Computed values

Q: What does ωB97X-D3(BJ) give for the precomplex for the vapor-phase addition of HN(CH$_3$)$_2$ to cyclic NHSiH$_2$NHSiH$_2$ forming CH$_3$N(CH$_3$)SiH$_2$NHSiH$_2$NH$_2$ (singlet; second reactant: a molecular model of a silazane ring of two Si; surface modeled: silicon nitride)?
A: The Hirshfeld group charge Q of the atoms originating from the first reactant is 0.23 e.

Task: estimate the ωB97X-V result for an intermediate of the gas-phase ligand exchange WOCl4 + Al(N(CH3)2)3 → WO(N(CH3)2)Cl3 + Al(N(CH3)2)2Cl (singlet state, old and new bonds both present).
Answer: Hirshfeld group charge Q of the atoms originating from the first reactant 0.02 e

Task: estimate the ωB97X-D3(BJ) result for the product complex of the gas-phase ligand exchange RhCl3 + Al(C2H5)3 → Rh(C2H5)Cl2 + Al(C2H5)2Cl (singlet).
Answer: Hirshfeld group charge Q of the atoms originating from the first reactant -0.26 e